Computed values

GGA-PBEsol run on Cd₂CeIn₃Rh in P4̄m2, +3% biaxial strain in the (100) plane finished: volume per atom = 23.3 Å³/atom
PBE+D3(BJ) run on Au₂Li in Cmmm finished: near-Fermi-level density of states (DOS, window half-width ≈ 0.4 eV) = 0.253 states/eV per atom
HSE06 run on Cr₂CuS₂Te₂ in Cm finished: magnetic moment per atom = 0.80 μB per atom
LDA run on BiSbSeTe₂, 2D form finished: lowest zone-center optical phonon frequency (negative if imaginary) = 44.17 1/cm
WC run on Cu₃Ge in Pm3̄m finished: near-Fermi-level density of states (DOS, window half-width ≈ 0.2 eV) = 0.331 states/eV per atom, mean Fermi speed = 9.533 10⁵ m/s
HSE06@PBE run on Hf₂S₃Se₃Sn, 2D form, -1.5% biaxial strain in its plane finished: ionisation energy = 6.31 eV
PBE+D3(BJ) run on HfS₄Sn in P3̄m1 finished: hole effective mass (harmonic mean over directions) = 0.722 m_0
LAK run on AgAuBi₂K₄ in C2/m, -0.5% biaxial strain in the (100) plane finished: hole effective mass (harmonic mean over directions) = 1.270 m_0
MACE-MPA-0 (machine-learned potential) run on Na2OsBr6 in Fm-3m finished: ΔHf = -0.87 eV per atom
LDA run on ordered Ga₀.₅Al₀.₅N in P3m1, -0.75% uniaxial strain along [11-20] finished: energy relative to the unstrained structure = 0.627 meV per atom, uniaxial stress σ (positive in tension) = -2.411 GPa
rev-vdW-DF2 run on O₄Pb₃Sn in I4mm, +2.4% biaxial strain in the (001) plane, other dimensions held finished: energy relative to the unstrained structure = 8.555 meV per atom, mean in-plane stress σ∥ (positive = tensile) = 3.010 GPa
PBEsol+SOC run on GaN in Fm3̄m, on the lattice of AlN finished: calculated smallest direct gap = 4.607 eV [experiment: unstrained GaN (wurtzite, P63mc): band gap = 3.42 eV]